formula, method, result
the gas-phase protolysis GeH4 + PH3 → GeH3PH2 + H2, ωB97X-D3(BJ), Ge–H interatomic distance for the bond that reacts in the first reactant 1.53 Å; Mayer bond index for the Ge-H bond that reacts in the first reactant 0.96; Hirshfeld atomic charge on germanium in reactant 1 0.24 e; r(H-P) for the reacting bond of reactant 2 1.42 Å; Mayer bond order in reactant 2 of the H–P bond involved in the reaction 0.98
gas-phase oxidative addition IrCp(CO) + GeH4 → IrH(GeH3)Cp(CO), ωB97X-D3(BJ), "r(Ge···H) in the product (cleaved bond) 2.60 Å; Ge-H Mayer BO (cleaved bond, product) 0.07; length of the new iridium–germanium bond in the reaction product 2.42 Å; Mayer bond order of the new Ir-Ge bond in the product 0.87; length of the new iridium–hydrogen bond in the reaction product 1.58 Å; Mayer bond order of the new Ir-H bond in the product 0.84"